First-principles data

At the HSE06@PBE level, MgPbZr2S6 (space group Pmm2) (+1% biaxial strain in the (100) plane) (remark: doubtful: the cells may differ in a second way, such as a distortion that only some of them made, so their differences needn't come from the stated change) shows a theoretical direct band gap of 2.864 eV.
According to PET-OMat-S+D3(BJ) (machine-learned potential), In1 N4 Sc3 (space group Cmmm) has a volume per atom of 11.6 Å³ per atom.
According to DFT-PBE, Al1 La2 Mn1 O6 (space group P4/mmm) (remark: doubtful) has a magnetic moment per atom of 0.35 μB per atom.
According to PBE+D3, anatase-type SnO2 (space group I4_1/amd) (under biaxial strain of +1.2% in the (001) plane) (remark: doubtful) has a hole effective mass (harmonic mean over directions) of 2.850 mₑ.
At the HSE06@PBE level, a sheet of GaSbSeTe2 shows a theoretical direct band gap of 1.360 eV.
At the MACE-MPA-0 (machine-learned potential) level, LaPdBiSb (space group P4/nmm) shows an elastic stiffness coefficient c11 of 102.9 GPa, an elastic stiffness coefficient c12 of 50.04 GPa, an elastic stiffness coefficient c13 of 43.74 GPa, an elastic stiffness coefficient c33 of 78.30 GPa and an elastic stiffness coefficient c44 of -6.05 GPa.
At the DFT-PBE level, CoPtAl2 (space group Imm2) (remark: doubtful: the average over energy may be far from the value at the Fermi level itself, and can even change the other way) shows a density of states N(E) averaged over approximately EF ± 0.4 eV of 0.436 states/eV per atom.
Measurements on Ni1 S1 (millerite, R3m) find a formation enthalpy of -82 kJ/mol (298.15 K). At the DFT-PBEsol level, Ni1 S1 (space group Fm-3m) (remark: doubtful: it includes the strain energy of another functional's geometry) shows a ΔEf of -0.30 eV/atom.
At the DFT-PBE level, Co1 Fe2 Pd1 (space group P4/mmm) shows a density of states N(E) averaged over approximately EF ± 0.2 eV of 0.917 states/eV per atom, an average Fermi velocity of 3.768 10⁵ m/s, an electron spin polarization in an energy window around EF of -67.58 % and a largest on-site spin moment of 2.806 Bohr magnetons.
At the DFT-PBEsol level, CdZnSn2O6 (space group R3) (-1.5% uniaxial strain along [11-20]) shows a volume per atom of 12.1 Å³ per atom.
According to DFT-PBEsol, ZrFe2C (space group Fm-3m) (on the lattice of TiFe2C) has a mean nearest-neighbour (NN) spacing of 2.305 Å and a mean Zr-site bond distance (CN = 8) of 2.305 Å.
According to DFT-PBEsol, TiHf2NbO8 (space group Pmmm) (+2.4% biaxial strain in the (100) plane) has a volume per atom of 12.1 Å³ per atom.